Calculated properties

1. one Co adatom at the A step of Pd(111), the step with a square microfacet: GGA-PBEsol (remark: the same calculation in r2SCAN+rVV10 missed its lab check on barriers; the adatom is metastable, as it's lower once it enters or rearranges the surface) activation energy for adatom hopping on the upper terrace 0.140 eV, hopping activation energy along the base of the step 0.659 eV, descent saddle-point energy for the hop mechanism, relative to the upper-edge adsorption site 0.637 eV, ES barrier for descent by hopping, E_saddle(step) − E_saddle(terrace) 0.554 eV, descent saddle-point energy for the exchange mechanism, relative to the upper-edge adsorption site 0.156 eV, Ehrlich-Schwoebel (ES) barrier, exchange mechanism, as descent saddle minus terrace saddle 0.072 eV
2. one Nb adatom at the A step of Ir(111), the step with a square microfacet: r2SCAN+rVV10 (remark: this method missed its lab check on barriers) activation energy for adatom hopping on the upper terrace 0.511 eV, hopping activation energy along the base of the step 0.950 eV, descent saddle-point energy for the hop mechanism, relative to the upper-edge adsorption site 1.092 eV, ES barrier for descent by hopping, E_saddle(step) − E_saddle(terrace) 0.643 eV, descent saddle-point energy for the exchange mechanism, relative to the upper-edge adsorption site 0.647 eV, Ehrlich-Schwoebel (ES) barrier, exchange mechanism, as descent saddle minus terrace saddle 0.199 eV
3. single Ag adatom at a close-packed step of Au(100): r2SCAN+rVV10 (remark: this method missed its lab check on barriers) activation energy for adatom hopping on the upper terrace 0.581 eV, hopping activation energy along the base of the step 0.359 eV, descent saddle-point energy for the hop mechanism, relative to the upper-edge adsorption site 0.777 eV, ES barrier for descent by hopping, E_saddle(step) − E_saddle(terrace) 0.204 eV, descent saddle-point energy for the exchange mechanism, relative to the upper-edge adsorption site 0.562 eV, Ehrlich-Schwoebel (ES) barrier, exchange mechanism, as descent saddle minus terrace saddle -0.011 eV
4. one Al adatom at the A step of Mg(0001), the step with a square microfacet: r2SCAN+rVV10 (remark: this method missed its lab check on barriers; the adatom is metastable, as it's lower once it enters or rearranges the surface) activation energy for adatom hopping on the upper terrace 0.066 eV, hopping activation energy along the base of the step 0.533 eV, descent saddle-point energy for the hop mechanism, relative to the upper-edge adsorption site 0.419 eV, ES barrier for descent by hopping, E_saddle(step) − E_saddle(terrace) 0.353 eV, descent saddle-point energy for the exchange mechanism, relative to the upper-edge adsorption site 0.108 eV, Ehrlich-Schwoebel (ES) barrier, exchange mechanism, as descent saddle minus terrace saddle 0.042 eV
5. lone Bi adatom on stepped Rh(111) at the B step (triangular microfacet): r2SCAN+rVV10 (remark: this method missed its lab check on barriers; the slab's magnetism may be an artefact) activation energy for adatom hopping on the upper terrace 0.200 eV, hopping activation energy along the base of the step 0.561 eV, descent saddle-point energy for the hop mechanism, relative to the upper-edge adsorption site 0.677 eV, ES barrier for descent by hopping, E_saddle(step) − E_saddle(terrace) 0.611 eV, descent saddle-point energy for the exchange mechanism, relative to the upper-edge adsorption site 0.550 eV, Ehrlich-Schwoebel (ES) barrier, exchange mechanism, as descent saddle minus terrace saddle 0.483 eV
6. one Pd adatom at the A step of Re(0001), the step with a square microfacet: r2SCAN+rVV10 (remark: this method missed its lab check on barriers) activation energy for adatom hopping on the upper terrace 0.359 eV, hopping activation energy along the base of the step 0.800 eV, descent saddle-point energy for the hop mechanism, relative to the upper-edge adsorption site 0.539 eV, ES barrier for descent by hopping, E_saddle(step) − E_saddle(terrace) 0.177 eV, descent saddle-point energy for the exchange mechanism, relative to the upper-edge adsorption site 0.813 eV, Ehrlich-Schwoebel (ES) barrier, exchange mechanism, as descent saddle minus terrace saddle 0.451 eV
7. one Nb adatom at the A step of Ni(111), the step with a square microfacet: r2SCAN+rVV10 (remark: this method missed its lab check on barriers; the adatom is metastable, as it's lower once it enters or rearranges the surface) activation energy for adatom hopping on the upper terrace 0.050 eV, hopping activation energy along the base of the step 0.322 eV, descent saddle-point energy for the hop mechanism, relative to the upper-edge adsorption site 0.888 eV, ES barrier for descent by hopping, E_saddle(step) − E_saddle(terrace) 1.046 eV, descent saddle-point energy for the exchange mechanism, relative to the upper-edge adsorption site 0.025 eV, Ehrlich-Schwoebel (ES) barrier, exchange mechanism, as descent saddle minus terrace saddle 0.183 eV
8. a single Ir adatom at a B step (with a triangular microfacet) of Pt(111): RPBE (remark: the same calculation in r2SCAN+rVV10 missed its lab check on barriers; functionals disagree on its spin) activation energy for adatom hopping on the upper terrace 0.291 eV, hopping activation energy along the base of the step 0.675 eV, descent saddle-point energy for the hop mechanism, relative to the upper-edge adsorption site 0.721 eV, ES barrier for descent by hopping, E_saddle(step) − E_saddle(terrace) 0.130 eV, descent saddle-point energy for the exchange mechanism, relative to the upper-edge adsorption site 0.454 eV, Ehrlich-Schwoebel (ES) barrier, exchange mechanism, as descent saddle minus terrace saddle -0.137 eV